* one helium atom introduced into the amorphous Ta36Si14N50 structure, mean over cells: r²SCAN on a learned potential's geometries (remark: a learned potential made the glass) mean jump length along the easiest percolating path 2.4 Å
* rhodium aluminide (No. 221), substitutional lithium on the aluminum site (Li_Al), rich limits set by the pure elements or spontaneous vacancies, ignoring other compounds: RPBE on r²SCAN geometries (remark: not checked against measurements; may not be converged with the cell's size) defect formation energy of dissolved Li, Rh-rich chemical potentials, bulk Li reference -1.48 eV, defect formation energy of dissolved Li, Al-rich chemical potentials, bulk Li reference 0.11 eV
* amorphous In-Ga-Zn-O (In:Ga:Zn = 1:4:1), Zn atom (bonded to 4 O; 3.10 Å from the defect) at interstitial H (charge -1; as H on metal; nearest metals In at 1.9 Å, Ga at 1.9 Å, Zn at 2.6 Å, Ga at 2.8 Å and Zn at 3.1 Å): r²SCAN (remark: not checked against measurements; a learned potential made the glass; usually not the lowest form at this charge; includes a lasting rearrangement of the glass; without the cell's charged background, about 0.2 eV higher per unit of positive charge; with the core hole its sign may differ) initial-state Zn 1s binding energy relative to the average for zinc in the defect-free film 0.06 eV, initial-state ΔBE(Zn 1s) vs. the same atom without the defect 0.07 eV
* amorphous In-Ga-Zn-O (In:Ga:Zn = 3:2:1), O atom (bonded to 1 In and 2 Ga at 1.91 to 2.26 Å), defect-free, quenched sample 8: HSE06 on r²SCAN geometries (remark: such values missed their lab check; a learned potential made the glass) C_Q(¹⁷O) 5.77 MHz
* F-terminated Si0.5Ge0.5(100)-(2×1) surface with one F per dimer atom, etch step (*Ge)2(*SiF)GeF + F2(g) → (*Ge)(*SiF)GeF2 + *GeF (F2 breaking the Ge-Ge back bond), 1.22 nm² cell: r²SCAN+rVV10 (remark: not checked against measurements; one random arrangement of the alloy) reactant adsorption energy before reaction (negative means binding) -0.28 eV
* surface step Mo(CO)3* → Mo(CO)2* + CO* on molybdenum/silicon-terminated tetragonal MoSi2(110): r²SCAN+rVV10//rev-vdW-DF2 (remark: the same calculation in rev-vdW-DF2 missed its lab check; no saddle, and the path may rise further) Ea along the proposed path (from the adsorbed reactant) 0.68 eV
* amorphous In-Ga-Zn-O (In:Ga:Zn = 5:1:6), O atom (bonded to 1 In and 3 Zn; 3.45 Å from the defect) at an O vacancy holding one H (charge -1; as H on metal; the missing O was bonded to 2 In and 1 Ga; nearest metals Ga at 1.6 Å, In at 1.7 Å, In at 2.4 Å, Zn at 3.3 Å and Zn at 3.7 Å): r²SCAN (remark: not checked against measurements; a learned potential made the glass; it may ionize in a larger cell; metals trap two of the electrons, and in HSE06 such forms are almost never as stable as charge +1; without the cell's charged background, about 0.2 eV higher per unit of positive charge; with the core hole its sign may differ) initial-state O 1s binding energy relative to the average for oxygen in the defect-free film 0.14 eV, initial-state ΔBE(O 1s) vs. the same atom without the defect -0.16 eV
* gaseous SbH2Ph, name: dihydrido(phenyl)antimony: binary-encounter-Bethe (BEB) theory on G0W0 levels//ωB97X-D3(BJ) (remark: not checked against measurements) total electron impact ionisation cross-section at 70 eV 19.7 Å², total electron impact ionisation cross-section at 100 eV 18.7 Å², total electron impact ionisation cross-section at 200 eV 14.3 Å², total electron impact ionisation cross-section at 500 eV 8.16 Å², total electron impact ionisation cross-section at 1000 eV 4.89 Å²